Calculated properties

the gas-phase ligand exchange VOCl3 + Al(CH3)3 → VO(CH3)Cl2 + Al(CH3)2Cl; ωB97X-D3(BJ); molar reaction entropy ΔrS at T = 298 K and p = 1 bar 14.2 J/(mol K); ΔZPVE from reactants to products 1.6 kJ mol⁻¹
vitreous Si₄O₅N₂, one Ne atom; PBE0-D3(BJ) on r2SCAN+rVV10 geometries (remark: not checked against measurements; a learned potential made the glass); energy of solution at the energetically preferred site (w.r.t. the free gas, negative means bound, median of 5 model cells) -0.07 eV